Calculated properties

ordered Hf<sub>0.5</sub>Zr<sub>0.5</sub>O<sub>2</sub> in #2, Cu in an interstitial position (Cu<sub>i</sub>), atomically ordered alloy by DFT-r2SCAN -> Q<sub>Bader</sub>(Cu), q = +3 1.21 e, Q<sub>Bader</sub>(Cu), q = +2 1.06 e, Q<sub>Bader</sub>(Cu), q = +1 0.65 e, Q<sub>Bader</sub>(Cu), q = -1 0.02 e
a-SiO<sub>2</sub> (4.1 OH/nm²), reaction O-[C3H9Si]* + Hf(OiPr)4 → O-Hf(OiPr)3* + [C3H9Si]OiPr (Hf(OiPr)4 = tetraisopropoxohafnium) at a full inhibitor layer of (dimethylamino)trimethylsilane (bound by SiMe3(NMe2) + H* → SiC3H9* + C2H7N; 2.8 per nm²), 1.45 nm² periodic slab, gas held at 10 Pa by transition-state theory on HSE06-D3(BJ)//r²SCAN+rVV10 (remark: not checked against measurements; an unconfirmed saddle; one patch of a glass that a learned potential made; the slab has a lower form; with estimated vibrations) -> log10 of the forward rate constant from the adsorbed state (s⁻¹) at 250 °C -13.2
aqueous conversion of [YCl2(OH)(H2O)4] (pentagonal bipyramidal, singlet) to [YCl2(OH)(H2O)3] (octahedral, singlet), atom balance closed with H2O(liq) by r²SCAN-D4/SMD//B3LYP-D4 with no outer waters (remark: not checked against measurements) -> standard-state Gibbs free energy change (25 °C) -0.4 kJ/mol
gaseous SnO(OH)2, name: dihydroxooxotin by binary-encounter-Bethe (BEB) theory on Hartree-Fock orbitals with an ωB97M-V threshold (remark: not checked against measurements) -> Maxwell-averaged electron ionisation rate coefficient ⟨σv⟩ at T<sub>e</sub> = 2 eV 1.3e-16 m³/s, Maxwell-averaged electron ionisation rate coefficient ⟨σv⟩ at T<sub>e</sub> = 3 eV 1.2e-15 m³/s, Maxwell-averaged electron ionisation rate coefficient ⟨σv⟩ at T<sub>e</sub> = 5 eV 8.6e-15 m³/s, Maxwell-averaged electron ionisation rate coefficient ⟨σv⟩ at T<sub>e</sub> = 10 eV 4.9e-14 m³/s
D022 Ni<sub>3</sub>V by r²SCAN + Boltzmann transport (remark: this method missed its lab check) -> electron-phonon resistivity at 295 K along [100] 13.7 μΩ cm, electron-phonon resistivity at 295 K along [001] 12.7 μΩ cm, orientationally averaged phonon-limited resistivity at 295 K 13.3 μΩ cm
the aqueous cleavage of the Sn-O bond of Sn(CH3)(OH)2-OSn(OH)2CH3 (a cluster model of a tin-oxo resist) by HF, 3 further explicit waters, etchant at 1 mol/L, an alternative to the lowest path found, a path on which the metal first binds the new group by ωB97M-V/C-PCM//B3LYP-D4 (remark: this method missed its lab check; rough, as a constrained structure stands in for a saddle; the metal has fewer neighbors than in many solids, so may react far more easily than its film; the metal may hold too few waters; ωB97M-V's barriers on metals are below measured ones; forms with a further bridge, which can be much lower, were left out) -> Gibbs energy of activation at 25 °C taken as the largest increase from the reactants or any preceding minimum 68.8 kJ/mol
reaction Ti(N(CH3)2)2(Cp)* → Ti(N(CH3)2)2* + (Cp)* on Al-terminated Al3Ti(110) by optB88-vdW//rev-vdW-DF2 (remark: the same calculation in rev-vdW-DF2 missed its lab check; the saddle has no imaginary mode on a rigid slab; a much lower path may exist; DFT didn't follow the whole path) -> transition-state energy relative to the adsorbed reactant 1.74 eV
CF<sub>2</sub>BrCF<sub>2</sub> + F⁺ + 2e⁻ channel in the electron ionization of gas-phase C<sub>2</sub>F<sub>5</sub>Br, parent molecule: bromopentafluoroethane by PBE0-D3(BJ)//ωB97X-D3(BJ) -> 0 K thermochemical limit for the reaction 22.51 eV
fluorinated rutile TiO<sub>2</sub>(110) surface with 5.2 terminal and 5.2 bridging F atoms per nm², etch step *TiF + *O + HF(g) + HF(g) → *TiF-F + *O-H + HF(g) (HF splitting its H-F bond over TiF and O, with a second HF as the proton's relay), 1.15 nm² surface cell by HSE06-D3(BJ)//r²SCAN+rVV10 (remark: not checked against measurements; a better way to the gas may need less; sensitive to the slab's thickness; the surface is metastable, as it has a lower form) -> reaction energy of the product desorption step 0.31 eV
two-atom system of uncharged As and Ta in free space, pair energy minus the sum of the isolated-atom energies, lowest state found by scalar-relativistic PBE0 (remark: not checked against measurements; lacks spin-orbit coupling, which matters here) -> interatomic potential at 1 Å 184.8 eV, interatomic potential at 1.1 Å 117.1 eV, interatomic potential at 1.2 Å 74.71 eV, interatomic potential at 1.3 Å 47.80 eV, interatomic potential at 1.4 Å 30.12 eV, interatomic potential at 1.5 Å 18.60 eV
gas-phase dissociative ionization e⁻ + GeCl2(OMe) → GeCl(OMe)⁺ + Cl + 2 e⁻ by r²SCAN-D4//ωB97X-D3(BJ) (remark: not checked against measurements) -> 0 K thermochemical limit for the reaction 11.50 eV
titanium silicide TiSi<sub>2</sub> in #70, self-supporting film (orientation (001), thickness 1.49 nm), a < b < c, 7 atomic layers thick, T = 300 K, transport along [1-10] by DFT-r2SCAN (remark: not checked against measurements) -> Sharvin conductance per unit width 7.05 G₀/nm, Sharvin conductance per unit cross section G<sub>Sh</sub>/A 0.366 ×10¹⁵ S/m², conductance per unit cross section relative to bulk in the ballistic limit 0.589, σ/σ<sub>bulk</sub> (same constant τ) 0.366
amorphous InGaZnO4 of low density (5.24 g/cm³), In atom (neighbours O at 2.04, 2.11, 2.16 and 2.51 Å; nearest metal Zn at 3.05 Å; 1.94 Å from the defect) with the most spin in its sphere at an O vacancy holding one H (charge 0; as H on metal; the missing O was bonded to 2 In and 1 Zn; nearest metals In at 1.8 Å, In at 1.9 Å, Zn at 2.2 Å, Zn at 2.5 Å and In at 3.5 Å) by HSE06 on r²SCAN geometries (remark: not checked against measurements; a learned potential made the glass; this method's Ga and In couplings were 30 to 70% too small in two measured radicals; the isotropic part lacks core polarization; this form is never the stable one in HSE06) -> Fermi contact term for ¹¹⁵In 2823 MHz, principal hyperfine parameter A<sub>ii</sub> of ¹¹⁵In (smallest in magnitude) 2742 MHz, ¹¹⁵In hyperfine interaction along the principal axis of second-strongest coupling 2746 MHz, ¹¹⁵In hyperfine coupling tensor principal component (largest in magnitude) 2981 MHz
single Co atom on free-standing graphene with a four-atom hole made by removing one C and the three atoms bonded to it, whose 6 rim atoms each carry one H by r²SCAN+rVV10 (remark: this method missed its lab check) -> binding strength at the deepest site, measured from the isolated atom (positive if bound) 2.04 eV, saddle-point energy for passing through, measured from the free-atom limit -1.21 eV, most favourable site energy per Co atom relative to bulk Co 2.86 eV, ΔE<sub>TS</sub> for passing through the sheet (ref. bulk Co) 3.69 eV, energy at the most stable site relative to an adatom on the pristine sheet -1.21 eV, energy relative to an adatom on the pristine sheet at the transition state for passing through -0.38 eV
Ti2N in P42/mnm, Pt on N's site, rich limits set by the pure elements or spontaneous vacancies, ignoring other compounds by optB86b-vdW on r²SCAN geometries (remark: not checked against measurements) -> defect formation energy of dissolved Pt, Ti-rich chemical potentials, bulk Pt reference 2.31 eV, defect formation energy of dissolved Pt, N-rich chemical potentials, bulk Pt reference 6.66 eV
aqueous [Cu(P2O7)(H2O)4]²⁻, octahedral, doublet, ligand bound by 2 phosphoryl O; ligand, in any protonation state: pyrophosphate by B3LYP-D4/C-PCM with no outer waters -> bond length from Cu to the ligand's phosphoryl O 1.954 Å, shortest Cu–OH2 bond length 2.058 Å, length of the longest copper–water bond 2.481 Å